First-principles data

GaS2Sc6Te3 (No. 12) by r2SCAN → electron occupation of the 5s subshell per tellurium atom 1.7, centroid of the occupied Te 5s PDOS (E_F = 0) -12.43 eV, electron occupation of the 5p subshell per tellurium atom 4.7, centroid of the occupied Te 5p PDOS (E_F = 0) -4.02 eV, electron occupation of the 3p subshell per sulfur atom 4.8, centroid of the occupied S 3p PDOS (E_F = 0) -5.43 eV
K4CaNp3O12 (Im-3m) by r2SCAN → electron effective mass 2.80 m_e
CaGaGe2Pd (No. 119) by r2SCAN → mean atoms-in-molecules (AIM) charge on Ca 1.41 e, mean atoms-in-molecules (AIM) charge on Pd -0.65 e, mean atoms-in-molecules (AIM) charge on Ga 0.25 e, mean atoms-in-molecules (AIM) charge on Ge -0.50 e
Co2MgTi2 (No. 127) by r2SCAN → formation enthalpy -0.14 eV per atom
CrGeNbO6 (No. 102) by HSE06 → calculated E_g 3.30 eV
Y7BCl12 (R-3) by r2SCAN+rVV10 → product of resistivity and electron mean free path along the least favourable axis 199 ×10⁻¹⁶ Ω m², spin polarization of the current 16 %
Na3Pu3TaS8 (R-3m) by r2SCAN → magnetic polarization J 0.51 T, spin polarization P at the Fermi energy 100 %
Bi4Br2Ru (No. 12) by r2SCAN+rVV10 → EFG tensor eigenvalue V_zz for Ru -3.69 ×10²¹ V/m², ruthenium electric field gradient (EFG) asymmetry parameter 0.51, magnitude of the Ru quadrupole coupling constant 41.0 MHz, Ru NQR frequency ν_NQR (highest line) 11.8 MHz